Si, Si-vacancy-assisted migration of Si-site Ga, path: the lowest for long-range travel, charge 0 by DFT (PBEsol) (remark: the same calculation in r2SCAN missed its lab check) → pressure derivative of the migration barrier, dE_m/dP -8.6 Å³, minimum ∂Em/∂ε_biax over orientations, (001) plane, tensile strain positive 32 meV/%, rate of change of the diffusion barrier with equibiaxial tensile strain in the (001) plane, highest value over orientations 111 meV/%, minimum strain derivative of the migration barrier over orientations, uniaxial stress along [110] (tensile strain positive) -36 meV/%, (∂Em/∂ε)_max over orientations, uniaxial stress along [110], tension positive 66 meV/%
4H-SiC (P6₃mc), Sn hopping between interstitial positions, path: the lowest for long-range travel within one plane, charge +2 by DFT (r2SCAN) (remark: a rival form or path lies close; not checked against measurements) → pressure derivative of the migration barrier, dE_m/dP 2.3 Å³, rate of change of the diffusion barrier with equibiaxial tensile strain in the (001) plane -194 meV/%, minimum strain derivative of the migration barrier over orientations, uniaxial stress along [100] (tensile strain positive) -146 meV/%, (∂Em/∂ε)_max over orientations, uniaxial stress along [100], tension positive 59 meV/%